[r2SCANh] triclinic Ag15B16AtO32 (P1, triclinic): calculated band gap with SOC = 2.49 eV, density ρ = 4.40 g/cc, signed distance to the hull of all other phases (positive above) = 79 meV atom⁻¹
[r2SCAN] monoclinic KNbO3 (P2/c, monoclinic): shear modulus G = 15 GPa, modulus of elasticity in tension = 41 GPa
[r2SCAN] orthorhombic La2ThTe3 (Immm, orthorhombic): total magnetic moment per atom = 0.0 μB/atom
[r2SCAN] Ac2CuGa3 (P6/mmm): density ρ = 7.89 g/cc, signed distance to the hull of all other phases (positive above) = 32 meV atom⁻¹, E_coh per atom = 3.82 eV per atom, density of states at the Fermi level = 0.94 per eV per atom